DFT results

tetragonal perovskite PbTiO3, Be substitutional on Pb (Be(Pb)) | DD-RSH-CAM (remark: this charge state isn't settled) | distance between Be and its nearest neighbor O in the +2 charge state: 1.51 angstrom | Be dopant offset from the lattice site at q = +2: 1.29 angstrom | distance between Be and its nearest neighbor O in the 0 charge state: 1.57 angstrom | Be dopant offset from the lattice site at q = 0: 1.42 angstrom